When Ni2CoTa (space group Amm2) is calculated with MS-B86bl (remark: doubtful: it includes the strain energy of another functional's geometry), the formation energy is -0.32 eV per atom. We ran BEEF-vdW on CoCaS2O8 (space group C2/m) (uniaxial strain ∥ [100]: +1%, transverse dimensions constant) and found that its magnetic moment is 0.25 μB per atom. We ran DFT-PBEsol on K4PtP2 (space group R-3m) and found that its formation energy is -0.35 eV per atom. When AsSbSeTe2 (space group R3m) is calculated with PET-OMat-S+D3(BJ) (machine-learned potential), the volume is 27.6 Å³ per atom. When Cd3Zn3S5Se (space group P1) is calculated with DFT-PBEsol, the electron effective mass is 0.13 electron masses. We ran DFT-PBEsol on Ga3In2As5 (space group Cm) and found that its volume is 24.8 Å³ per atom. We ran DFT (r2SCAN) on HfTaW2C4 (space group C2/m) (+1.6% biaxial strain in the (001) plane, other dimensions held) and found that its density of states within about 0.2 eV of the Fermi level is 0.214 states/eV per atom, its energy relative to the unstrained cell is 14.02 meV/atom and its mean in-plane stress, positive in tension is 12.41 GPa. We ran PET-MAD-S 1.6 (machine-learned potential) on NaKPo (space group P4/nmm) and found that its bulk modulus is 16 GPa. We ran TPSS on Cd4PbS5 (space group R3m) (remark: doubtful) and found that its hole mass (harmonic mean over directions) is 1.160 m_e. When Mg2SnSiN4 (space group I-42m) (-0.5% uniaxial strain along [001]) is calculated with BLYP+D3(BJ), the calculated smallest direct gap is 2.138 eV. We ran DFT (r2SCAN) on ZrPbO3 (space group R-3) and found that its bulk modulus is 38 GPa. In the lab, ZrPbO3 (orthorhombic (I), Pbam) shows a bulk modulus of 154 GPa (K0' fixed at 4, Birch-Murnaghan fit, X-ray diffraction). When O1-NiO2 (uniaxial strain ∥ [0001]: -1.5%) is calculated with mTASK, the electron effective mass is 1.06 electron masses.